DFT results

r2SCAN gives cesium chromate in Pnma a vibrational free energy (50 K) of 57 meV/atom, a vibrational free energy (100 K) of 51 meV/atom, a vibrational free energy (200 K) of 30 meV/atom, a vibrational free energy (298 K) of 1 meV/atom, a vibrational free energy (600 K) of -127 meV/atom and a vibrational free energy (1000 K) of -351 meV/atom.
r2SCAN predicts that the Ta 4f core level of Co3 Ta1 in R3̄m (reference: tantalum, in space group 229) has a binding energy from the Fermi level of 22.50 eV, a binding energy shift of 0.90 eV, an initial state part of the shift of 0.67 eV and a screening part of the shift of 0.22 eV.
r²SCAN+U predicts that potassium iron(II) fluoride in Cmmm has an energy above hull of 0.0 meV/atom and a density of 3.61 g/cm³.
r²SCAN+rVV10 predicts that Ba4 Sb4 Ti1 in P4₂/nmc (remark: without LO-TO splitting) has a highest zone-center phonon of 262 cm-1.